Simulation summary

Formula	Case	Functional	Remark	Result
substitutional N at the O site in a-InGaZnO with In:Ga:Zn = 4:1:1	n-type limit (E_F at the CBM), ½N2 and ½O2 reservoirs, O site with pre-defect bonds to In of 2.12, 2.15, 2.17 and 2.20 Å	HSE06 (relaxed in HSE06)	a learned potential made the glass; not checked against measurements, and a related check on crystals missed; one site in one model	formation energy (charge +1) 5.42 eV; formation energy (charge -1) 4.11 eV
TaI2 adsorbed on Al-terminated Al3Ta(110)	-	r2SCAN+rVV10//rev-vdW-DF2	the same calculation in rev-vdW-DF2 missed its lab check	formation energy (against Ta(s), HI(g) and H2(g)) -2.59 eV
CH3N(CH2)CHCN(CH2)CH3 adsorbed on Ni-terminated δ-Ni2Si(100) (axes b < a < c)	-	r2SCAN+rVV10//rev-vdW-DF2	the same calculation in rev-vdW-DF2 missed its lab check	formation energy (against CH4(g), NH3(g) and H2(g)) 7.16 eV
N adatom on Mo(110) precovered with 16.9 Si atoms per nm²	1.12 nm² of surface per periodic cell	optB88-vdW//rev-vdW-DF2	the same calculation in rev-vdW-DF2 missed its lab check on clean surfaces	formation energy (against NH3(g) and H2(g)) -0.15 eV; change in adsorption energy from the clean surface (positive if weaker) 0.86 eV
Rh(CH3C(O)CHC(CH2)O)(C2H4)2 adsorbed on Rh(111)	-	RPBE//rev-vdW-DF2	the same calculation in rev-vdW-DF2 missed its lab check	formation energy (against Rh(s), CH4(g), H2O(g) and H2(g)) 11.92 eV
AlH3Cl adsorbed on Al-terminated γ-TiAl(110)	-	rev-vdW-DF2	this method missed its lab check; a bond is so stretched that an adsorbate may be little more than its pieces	formation energy (against Al(s), HCl(g) and H2(g)) -2.56 eV
interstitial fluorine in amorphous gallium zinc oxide (Ga:Zn = 1:2)	site occupied as fluoride at defect charge -1, Zn cations 2.04, 2.07 and 2.23 Å from F, electron chemical potential at the CBM, ½F2 reference state	DD-PBE0	a learned potential made the glass; not checked against measurements; one site in one model	formation energy (charge -1) -4.16 eV
AlCl2 adsorbed on the Ir(111) surface	-	optB88-vdW//rev-vdW-DF2	the same calculation in rev-vdW-DF2 missed its lab check	formation energy (against Al(s), HCl(g) and H2(g)) -4.36 eV